Compound; Symmetry; System; Theory; Result
Y6RhTe2; No. 62; (101)-oriented surface, outermost layer Y, subsurface 2 Y; r²SCAN+rVV10; outward relaxation of surface Y atoms relative to the slab center -0.09 Å
BaSr2ZnO4; Cmcm; (001) surface, ending in half a plane of BaZnO over O; r²SCAN; "outward relaxation of surface Zn atoms relative to the slab center -0.14 Å; outward relaxation of surface O atoms relative to the slab center 0.05 Å; outward relaxation of surface Ba atoms relative to the slab center -0.48 Å"